Simulation summary

the reaction cyclo[CCH2CH2CHCHCH2CH2CH]* → cyclo[CCH2CH2CHCHCHCH2CH]* + H* on Rh(211) by r²SCAN+rVV10//rev-vdW-DF2 (remark: the same calculation in rev-vdW-DF2 missed its lab check; the slab's lower magnetic state isn't used) → activation energy from the adsorbed reactant 0.47 eV
TiI4 adsorbed on Al-terminated Al3Ti(110) by optB88-vdW//rev-vdW-DF2 (remark: the same calculation in rev-vdW-DF2 missed its lab check) → adsorption energy (negative values indicate binding) -2.42 eV, formation energy E_f with respect to solid titanium and gaseous HI and H2 -7.16 eV
the gas-phase dissociative electron attachment e⁻ + S(OH)(OEt) → S(OH)⁻ + OEt by PBE0-D3(BJ)//ωB97X-D3(BJ) (remark: not checked against measurements; a structure keeps a stray imaginary mode) → 0 K thermochemical threshold energy 1.11 eV
bare (0001)-oriented ruthenium surface, surface Ru atom (bonded to 9 Ru, and to N and Ti of the adsorbate; 0.1 Å above the adsorbate-free surface's top heavy atom; one of 2 alike) beside the adsorbed product of the step Ti(NMe2)3* → Ti(NMe2)2* + NMe2* (earlier: Ti(NMe2)4 dissociates at its bond to NMe2), adsorbed at an areal density of 0.99/nm² by r²SCAN+rVV10 (remark: the product may have lower forms) → min. Ru-Ru bond distance 2.60 Å, largest bonded Ru–Ru distance 2.76 Å, surface–adsorbate Ru–N bond length 2.15 Å, surface–adsorbate Ru–Ti bond length 3.33 Å
gas-phase dissociative electron attachment e⁻ + Ti(OMe)3(SMe) → Ti(OMe)2(SMe) + OCH3⁻ by ωB97M-V//ωB97X-D3(BJ) (remark: not checked against measurements) → 0 K thermochemical threshold energy 2.43 eV
amorphous multicomponent oxide with In, Ga and Zn cations in a mole ratio of 2:2:1, Ga atom (bonded to 4 O at 1.79 to 1.88 Å), defect-free, melt-quenched sample 1 by LAK on r²SCAN geometries (remark: such values missed their lab check; a learned potential made the glass) → ⁷¹Ga quadrupolar coupling constant C_Q -24.0 MHz
amorphous TiO2 surface with an OH density of 4.1 nm⁻², MoCl5 adsorbed on a full inhibitor layer of ethanol (bound by EtOH + OH* → C2H5O* + H2O; 4.1 per nm²), less one molecule per cell,, 1.46 nm² slab cell, gas phase at 10 Pa by transition-state theory on rev-vdW-DF2//r²SCAN+rVV10 (remark: not checked against measurements; one patch of a glass that a learned potential made; with estimated vibrations) → log10 of the equilibrium fractional coverage of the molecular (non-dissociated) precursor state at 400 °C, ignoring its reactions -5.4
MoH(CO)3(a) → MoH(CO)2(a) + CO(a) on the molybdenum (110) surface by r²SCAN+rVV10//rev-vdW-DF2 (remark: the same calculation in rev-vdW-DF2 missed its lab check) → activation energy from the adsorbed reactant 0.18 eV
N-incorporated SiO2 on Si(001), added F atom (bonded to 1 Si at 1.62 Å; 1.0 Å into the Si from the interface) at a regular Si-Si bond with added F (charge -1; 1.2 Å into the Si from the interface) in a stack by PBEsol ΔSCF on HSE06 geometries (remark: atoms' shifts narrowly missed their lab check; one small model of the interface; atoms move off their sites) → F 1s BE (vs. Si VBM, calibrated to one measured peak) 685.02 eV
the gas-phase ion-pair formation e⁻ + Mo(allyl)(CO) → Mo(allyl)⁻ + CO⁺ + e⁻ by ωB97M-V//ωB97X-D3(BJ) (remark: not checked against measurements; a ground state's spin is unsure) → 0 K thermochemical threshold energy 15.09 eV
O on N's site in a stack of monoclinic HfO2(010) between TiN(001) electrodes with 7.5 more O per nm², electrode site coordinated to 6 Ti, 4.4 Å in from interface 1, density per area 9.4×10¹³ cm⁻² by DFT-PBEsol (remark: one site in one model; not checked against measurements) → defect formation energy at the electrode Fermi level, referenced to O2 and N2 molecules -2.01 eV
aqueous ligand substitution [Zr(OH)4(H2O)2] + C2H8O7P2 → [Zr(C2H5O7P2)(OH)(H2O)4] + H2O, ligand, in any protonation state: 1-hydroxyethane-1,1-diphosphonate by ωB97M-V/SMD//B3LYP-D4 with no outer waters (remark: not checked against measurements, and ωB97M-V/SMD's mean absolute error on binding constants is 8.1 log units) → log K at 25 °C 19.1, standard-state reaction Gibbs free energy (25 °C) -109.0 kJ mol⁻¹
LuPdGa2 in Cmcm, after r2SCAN structural relaxation, unit cell with a < c < b by r²SCAN + Boltzmann transport with a constant mean free path (remark: not checked against measurements) → three-axis-averaged transverse orbital Δρ/ρ(0) at Bℓ = 100 T nm (ℓ the mean free path) 0.94 %, three-axis-averaged transverse orbital Δρ/ρ(0) at Bℓ = 1000 T nm (ℓ the mean free path) 27 %, longitudinal Lorentz-force magnetoresistance Δρ/ρ0 (three-axis mean, B × mean free path = 100 T nm) 0.37 %, longitudinal Lorentz-force magnetoresistance Δρ/ρ0 (three-axis mean, B × mean free path = 1000 T nm) 11 %
beta-Si3N4 in P63/m, vacancy of Si, net spin 0 μB at charge -2 and 1 μB at charge -3 by DFT-HSE06 (remark: a lower electronic state was found; such energies were too low in their lab check) → vertical photoionization energy for electron emission from charge state -3 5.04 eV, vertical photoluminescence energy for hole capture at charge -3 0.73 eV
diamond cubic Si in Fd-3m, interstitial Au, charge 0, spin 1/2, about Td symmetry, nucleus: Au with 10 Si at 2.49 to 2.79 Å, part of the defect and with the most spin by PBEsol on HSE06 geometries (remark: transition-metal guests' couplings missed their lab check; this charge is never the stable one; probably depends on the cell's size) → isotropic HFCC of gold-197 682 MHz, b(¹⁹⁷Au) (A∥ = A_iso + 2b) 0.00 MHz
HfZrO4 in Pc, Co on Hf's site, net spin 5 μB at charge 0 and 4 μB at charge -1 by DFT-r2SCAN (remark: the same atoms are lower as another defect; the spin is unsure; such values missed their lab check) → Franck–Condon shift dFC in charge state 0, from the geometry of charge state -1 0.63 eV, electron–phonon coupling strength (Huang–Rhys factor) in charge state 0, from the geometry of charge state -1 13, effective vibrational energy ħΩ of the charge 0 state along the 0/-1 configuration coordinate 36 meV, Franck–Condon shift dFC in charge state -1, from the geometry of charge state 0 0.70 eV, electron–phonon coupling strength (Huang–Rhys factor) in charge state -1, from the geometry of charge state 0 14, effective vibrational energy ħΩ of the charge -1 state along the 0/-1 configuration coordinate 38 meV